## IrAl (Pm-3m), one P atom captured by the Al monovacancy
PBEsol on rescaled r2SCAN geometries results
remark: not checked against measurements; the real crystal is probably full of vacancies, unlike this ideal one; the small cell strains the interstitial, raising its energy
log10 of the vacancy-to-host-atom ratio at which half of the phosphorus is trapped at 100 °C: -65.7
log10 of the vacancy-to-host-atom ratio at which half of the phosphorus is trapped at 400 °C: -36.7
log10 of the vacancy-to-host-atom ratio at which half of the phosphorus is trapped at 800 °C: -23.2

## copper dialuminide (I4/mcm), one P atom captured by the Cu monovacancy
DFT-r2SCAN results
remark: not checked against measurements
log10 of the vacancy-to-host-atom ratio at which half of the phosphorus is trapped at 100 °C: -17.3
log10 of the vacancy-to-host-atom ratio at which half of the phosphorus is trapped at 400 °C: -9.8
log10 of the vacancy-to-host-atom ratio at which half of the phosphorus is trapped at 800 °C: -6.3

## iridium (Fm-3m), P–vacancy complex
DFT-r2SCAN results
remark: not checked against measurements; the small cell strains the interstitial, raising its energy
log10 of the vacancy-to-host-atom ratio at which half of the phosphorus is trapped at 100 °C: -51.8
log10 of the vacancy-to-host-atom ratio at which half of the phosphorus is trapped at 400 °C: -29.7
log10 of the vacancy-to-host-atom ratio at which half of the phosphorus is trapped at 800 °C: -19.5

## TiSi2 (Fddd), P trapped at a vacancy of Si
PBEsol on rescaled r2SCAN geometries results
remark: not checked against measurements; a lower, broken-up form of the interstitial isn't counted
log10 of the vacancy-to-host-atom ratio at which half of the phosphorus is trapped at 100 °C: -75.9
log10 of the vacancy-to-host-atom ratio at which half of the phosphorus is trapped at 400 °C: -41.8
log10 of the vacancy-to-host-atom ratio at which half of the phosphorus is trapped at 800 °C: -26.1

## elemental ruthenium (P6_3/mmc), P–vacancy complex
r2SCAN+rVV10 on rescaled r2SCAN geometries results
remark: not checked against measurements; the small cell strains the interstitial, raising its energy
log10 of the vacancy-to-host-atom ratio at which half of the phosphorus is trapped at 100 °C: -84.7
log10 of the vacancy-to-host-atom ratio at which half of the phosphorus is trapped at 400 °C: -47.8
log10 of the vacancy-to-host-atom ratio at which half of the phosphorus is trapped at 800 °C: -30.7

## molybdenum (Im-3m), P–vacancy complex
RPBE on rescaled r2SCAN geometries results
remark: not checked against measurements
log10 of the vacancy-to-host-atom ratio at which half of the phosphorus is trapped at 100 °C: -87.1
log10 of the vacancy-to-host-atom ratio at which half of the phosphorus is trapped at 400 °C: -48.6
log10 of the vacancy-to-host-atom ratio at which half of the phosphorus is trapped at 800 °C: -30.8

## W (Im-3m), P trapped at a vacancy
PBEsol on rescaled r2SCAN geometries results
remark: not checked against measurements
log10 of the vacancy-to-host-atom ratio at which half of the phosphorus is trapped at 100 °C: -109.1
log10 of the vacancy-to-host-atom ratio at which half of the phosphorus is trapped at 400 °C: -61.0
log10 of the vacancy-to-host-atom ratio at which half of the phosphorus is trapped at 800 °C: -38.6